Simulation summary

## C$_2$H$_4$O$_2$SSe [Pc, No. 7], at 6 GPa
PET-OMat-S+D3(BJ) (machine-learned potential) results
frequency of the lowest Γ-point optical mode (negative values denote imaginary frequencies): 81.71 1/cm

## Pd9Ni2Au [P4/mmm], at 9 GPa
mBEEF results
net magnetic moment μ: 0.37 Bohr magnetons per atom

## AgCuPd$_8$ [P4/m, No. 83]
MACE-MPA-0 (machine-learned potential) results
ΔH$_f$: -0.02 eV atom⁻¹

## Ni$_3$Pd$_2$PtCo$_4$ [P4mm, No. 99], at 20 GPa
DFT (r2SCAN) results
atomic volume: 11.2 Å³ per atom

## Mo$_3$TiSe$_7$Te [P3m1, No. 156]
GFN1-xTB (tight binding) results
remark: doubtful: it relaxed to a cell whose proportions differ from the given one's by over 8%
density of electronic states g(E) within roughly 0.4 eV on either side of the Fermi level: 0.405 states/eV per atom

## SnCa$_3$F$_2$ [Cmcm, No. 63], at 2 GPa
DFT (r2SCAN) results
remark: doubtful
average electron effective mass: 0.71 mₑ

## NbWHf2Te8 [Pmm2, orthorhombic]
MS0 results
remark: doubtful: it includes the strain energy of another functional's geometry
ΔH$_f$: -0.43 eV atom⁻¹

## Co$_2$TiZr$_2$Si$_3$ [Cmc2$_1$, No. 36], +1% biaxial strain in the (001) plane
hybrid DFT (HSE06) results
atomic volume: 14.8 Å³ per atom

## La$_3$Ca$_3$As$_2$PS$_3$ [Cm, No. 8]
TM results
remark: doubtful: it includes the strain energy of another functional's geometry
ΔH$_f$: -1.86 eV atom⁻¹

## AlScAg$_2$O$_4$ [P2/m, No. 10]
optB86b-vdW results
atomic volume: 12.4 Å³ per atom

## Rh2O3(II)-type diiron trioxide
vdW-DF2 results
net magnetic moment μ: 1.56 Bohr magnetons per atom
experiment: Fe2O3 (γ): saturation moment per atom 0.48 μB (0 K)

## SnSeTe, 2D sheet, +2% biaxial strain in its plane
hybrid DFT (HSE06) results
VBM depth below vacuum: 6.02 eV

## Al$_2$CdTe$_4$ [P$\bar{4}$2m, No. 111]
hybrid DFT (HSE06) results
calculated E$_g$ (direct): 2.282 eV
modulus of rigidity (Hill average): 17.32 GPa
VRH Young's modulus: 44.12 GPa
stiffness matrix element C11: 50.73 GPa
stiffness matrix element C12: 33.74 GPa
stiffness matrix element C13: 21.14 GPa

## PbZrBaO$_5$ [C2/c, No. 15]
hybrid DFT (HSE06) results
min. Pb–1NN distance: 2.042 Å
longest Pb–neighbour distance in the first coordination sphere: 2.046 Å

## Au5Cd [P-62m]
OFR2 results
ΔH$_f$: -0.09 eV atom⁻¹

## Pt$_2$Zr$_2$Se$_5$Te$_3$ [P3m1, No. 156], +2.4% biaxial strain in the (0001) plane, other dimensions held
TASK results
density of electronic states g(E) within roughly 0.4 eV on either side of the Fermi level: 0.269 states/eV per atom

## CuYO$_3$ [R$\bar{3}$c, No. 167]
DFT (r2SCAN) results
atomic volume: 10.6 Å³ per atom

## LaFCl$_2$ [R3m, No. 160], +1.5% uniaxial strain along [1-100]
PBEsol+D3 results
remark: doubtful: it relaxed to a cell whose proportions differ from the given one's by over 8%
calculated VBM–CBM gap: 3.95 eV

## C$_{14}$H$_{20}$CuF$_{12}$N$_2$O$_2$ [P2/c, No. 13]
r2SCAN+D4 results
highest spin magnetic moment among all atomic sites: 0.620 μ_B

## Ca2MnI6 [P-31m], at 1 GPa
rev-vdW-DF2 results
highest spin magnetic moment among all atomic sites: 4.332 μ_B
magnetocrystalline anisotropy energy E$_{MCA}$ (positive favors an easy axis): -0.009 meV atom⁻¹
magnetocrystalline anisotropy energy density (positive for an easy axis): -0.041 MJ/m³
orbital moment of the most magnetic element: 0.028 μ_B

## Nb2Al [I4/mmm]
OFR2 results
ΔH$_f$: -0.18 eV atom⁻¹

## C$_9$H$_6$FNO$_3$Te [P$\bar{1}$, No. 2]
r2SCAN+D3(BJ)-ATM results
static k value: 4.2

## Nb6W5Ni [Immm]
HISS results
calculated VBM–CBM gap: 0.00 eV

## Mo$_4$W$_4$Nb$_3$Ta$_3$ [Amm2, No. 38], Amm2 order with 67% unlike pairs
DFT-PBEsol results
atomic volume: 16.3 Å³ per atom